First-principles data

| crystal | symmetry | case | theory | result |
|---|---|---|---|---|
| lanthanum osmium iron silicide La₂OsFeSi₄ | Amm2, no. 38 | - | DFT (PBEsol) | volume 18.2 Å³ per atom |
| intermetallic Ti₆Co₅Ir | Immm, no. 71 | +2% uniaxial strain along [010], other dimensions held | DFT (r2SCAN) | density of states within about 0.4 eV of the Fermi level 0.643 states/eV per atom; spin polarisation near the Fermi level 64.62 %; largest spin moment on one atom 1.500 μB; energy relative to the unstrained cell 4.615 meV/atom; uniaxial stress, positive in tension 5.327 GPa |